First-principles data

PBEsol+DMFT run on CrSCl [No. 156], under 6 GPa finished: largest long-lived d-shell local moment in the paramagnetic state = 3.059 Bohr magnetons, highest instantaneous on-site magnetic moment of the d electrons = 3.276 Bohr magnetons